Computed values

crystal  symmetry  system  method  largest displacement of a host atom [Å]
TaC  I4/mmm  neutral O interstitial, under -1.6% of biaxial strain in the (001) plane, 32-atom cell  GGA-PBE  0.343